First-principles data

zinc blende AlP; DFT (r2SCAN) (remark: without LO-TO splitting); highest zone-center phonon: 439 cm-1 [experimental value: zone-centre TO phonon 439.4 cm⁻¹ (zincblende, single crystal)]
cubic TiCoBi (F-43m); MACE-MPA-0 (machine-learned potential) (remark: without LO-TO splitting); highest zone-center phonon: 239 cm-1
Ga3Al2Sb5 (R3m); PET-OMat-S (machine-learned potential) (remark: without LO-TO splitting); highest zone-center phonon: 317 cm-1
tetragonal Pb2AlNbO6 (P4/mmm); MACE-MPA-0 (machine-learned potential) (remark: without LO-TO splitting); highest zone-center phonon: 655 cm-1